First-principles data

Formula; Space group; Functional; Remark; Result
CsKNbCl6; P-31c; r²SCAN+rVV10; -; calculated band gap 0.47 eV
MgCu5Zn2; Immm; r2SCAN; -; "perceptual lightness L* 89; a* -1; CIELAB b* 11; CIELAB chroma 11"
Zr2V3Mn; R-3m; r2SCAN; -; magnetic moment per atom 0.28 μ_B/atom
Sr3Fe2ZrO9; P-3m1; r²SCAN+U; -; "3d orbital population per Fe atom (occupied states) 5.6; barycentre of the filled part of the Fe 3d band referenced to the Fermi energy -5.94 eV; 4d orbital population per Zr atom (occupied states) 1.9; barycentre of the filled part of the Zr 4d band referenced to the Fermi energy -3.54 eV; 2p orbital population per O atom (occupied states) 5.1; barycentre of the filled part of the O 2p band referenced to the Fermi energy -2.49 eV"
C13H18N8; P-1; r²SCAN+rVV10; -; "distance to the convex hull 164 meV atom⁻¹; crystal binding energy relative to isolated atoms 4.70 eV/atom; volumetric mass density 1.43 g cm⁻³"
Mg4Pt2InGa; P-6m2; r2SCAN; -; "mean atoms-in-molecules (AIM) basin volume for Mg 6.7 Å³; mean atoms-in-molecules (AIM) basin volume for Pt 39.2 Å³; mean atoms-in-molecules (AIM) basin volume for In 23.6 Å³; mean atoms-in-molecules (AIM) basin volume for Ga 20.8 Å³"
ThCu2; P6/mmm; r2SCAN; -; "optical dielectric constant (real part, 633 nm) -17; imaginary relative permittivity (2nk) at 633 nm 17"
A15 Ta3Sn; -; r2SCAN; -; "perceptual lightness L* 79; a* 0.00; CIELAB b* 4; CIELAB chroma 4"
Sm3Cu3Sb4; I-43d; r²SCAN shifted to the HSE06 gap; 4f levels left out; "refractive index n (λ → ∞) 4.66; ε_inf 21.7; index of refraction n for 589 nm light 5.10; direct optical absorption onset E_onset at 1 μm⁻¹ 0.75 eV; calculated absorption edge offset above Eg 0.25 eV; direct optical absorption onset E_onset at 10 μm⁻¹ 1.36 eV"
Na3Tl3CrBr8; C2/m; r²SCAN+U+rVV10; -; magnetic polarization J 0.099 T
Sm4GaSbS9; Aea2; r2SCAN; -; "mean Bader effective charge QB of Sm 1.97 e; mean Bader effective charge QB of Ga 1.34 e; mean Bader effective charge QB of Sb 1.22 e; mean Bader effective charge QB of S -1.16 e"
Ca4As2Se; Fd-3m; r²SCAN+rVV10 shifted to the HSE06 gap; -; "refractive index n (λ → ∞) 2.33; ε_inf 5.43; index of refraction n for 589 nm light 2.58; direct optical absorption onset E_onset at 1 μm⁻¹ 2.83 eV; calculated absorption edge offset above Eg 1.11 eV; direct optical absorption onset E_onset at 10 μm⁻¹ 2.97 eV"
Ca6N3I2Br; P-3m1; r2SCAN; -; "mean atoms-in-molecules (AIM) basin volume for Ca 13.6 Å³; mean atoms-in-molecules (AIM) basin volume for N 22.7 Å³; mean atoms-in-molecules (AIM) basin volume for I 39.8 Å³; mean atoms-in-molecules (AIM) basin volume for Br 34.0 Å³"
Ca2Au3Al4Ge2; Cmmm; r2SCAN; -; mean atomic volume 20.1 Å^3/atom
Pd8Cu2Ge; C2/m; r2SCAN; -; "imaginary part of the interband dielectric function at 3 eV 11; imaginary part of the interband dielectric function at 5 eV 5.6"
NbMo2Te6; C2/m; r²SCAN+rVV10; -; "mean Bader effective charge QB of Nb 1.27 e; mean Bader effective charge QB of Mo 0.68 e; mean Bader effective charge QB of Te -0.44 e"
La3IrPt2Zn3; P-62m; r2SCAN; -; "DOS at the Fermi level (SOC included) 0.60 per eV per atom; cohesive energy Ec including the spin-orbit interaction 4.47 eV/atom"
AgZnNi2F8; C2/m; r²SCAN+U; -; separation of the two highest valence bands in the VBM spin channel 0.20 eV
C15H16ClNO2S; P-1; HSE06; -; "calculated minimum direct band gap 4.45 eV; calculated electronic band gap Eg with SOC included 4.45 eV"
Sr2AuGaP; P21/m; r²SCAN+rVV10; -; "Ga–P nearest-neighbor distance 2.43 Å; Au–Ga nearest-neighbor distance 2.54 Å; Sr–Ga nearest-neighbor distance 3.07 Å; Sr–P nearest-neighbor distance 3.09 Å"
SrCaMnS3; Pnma; r2SCAN; -; "Mn–S nearest-neighbor distance 2.38 Å; Ca–S nearest-neighbor distance 2.80 Å; Sr–S nearest-neighbor distance 3.01 Å"
dicalcium ruthenate (Ca2RuO4); Pbca; r2SCAN; -; separation of the two highest valence bands in the VBM spin channel 0.00 eV
Mg3Au4In7; C2/m; r2SCAN; -; "stiffness matrix element C11 101 GPa; stiffness matrix element C12 48.5 GPa; stiffness matrix element C13 55.5 GPa; stiffness matrix element C22 68.3 GPa; stiffness matrix element C23 45.8 GPa; stiffness matrix element C33 76.3 GPa"
Ti6Bi2N; P-3m1; r2SCAN; -; largest sphere-integrated spin magnetisation 0.24 μB
Pd2PtAu6; C2/m; r2SCAN; -; "mean Bader effective charge QB of Pd 0.07 e; mean Bader effective charge QB of Pt -0.08 e; mean Bader effective charge QB of Au -0.01 e"
titanium pyrophosphate (TiP2O7); P21/c; r²SCAN shifted to the HSE06 gap; -; "index of refraction along b at a wavelength of 589 nm 1.80; refractive index approximately perpendicular to (001) at a wavelength of 589 nm 1.80; refractive index n at 5° from [100] (λ = 589 nm) 1.85"
Sr3(SeO3)2I2; C2; r²SCAN shifted to the HSE06 gap; -; "refractive index at 589 nm at 16° to the c axis 1.86; index of refraction along b at a wavelength of 589 nm 1.92; refractive index n at 20° from [100] (λ = 589 nm) 1.94"
Lu2Co3Si5; C2/c; r2SCAN; -; "magnetic polarization J 0.047 T; spin polarization of the density of states at the Fermi level 0.0 %"
BiGeTe3; C2/m; GW (G0W0@HSE06); -; "renormalisation factor Z at the valence-band maximum 0.76; QP weight at the CBM 0.77"
Cu2Zn8Al; C2/m; r2SCAN; elastically unstable; volumetric mass density 7.44 g cm⁻³
TiNi2Pd3; Cmmm; r2SCAN; -; "perceptual lightness L* 84; a* -1; CIELAB b* 0.00; CIELAB chroma 1"
Sc6SbP3S2; C2/m; r2SCAN; -; DOS at the Fermi level (SOC included) 0.32 per eV per atom